DFT results

| Formula | Symmetry | Theory | Superconducting critical temperature Tc at μ* = 0.10 [K] | Superconducting critical temperature Tc at μ* = 0.16 [K] |
|---|---|---|---|---|
| Y2Ni2Ga | Immm | r²SCAN | 0.53 | 0.00 |
| tetragonal Sc3BiTe2 | I4/mmm, No. 139 | r²SCAN | 2.4 | 0.90 |
| hexagonal Al2Pd4HfY | P-6m2, No. 187 | PBEsol + spin-orbit coupling | 0.35 | 0.00 |
| NiAs-type IrSb | - | PBEsol + spin-orbit coupling | 5.7 | 3.7 |
| InSb-IV | Cmcm | r²SCAN | 4.9 | 3.1 |
| inverse perovskite InSc3N | - | r²SCAN | 0.00 | 0.00 |
| hexagonal MoP | P-6m2, No. 187 | r²SCAN | 0.00 | 0.00 |
| YRh3Si2 | Imma | r²SCAN | 0.00 | 0.00 |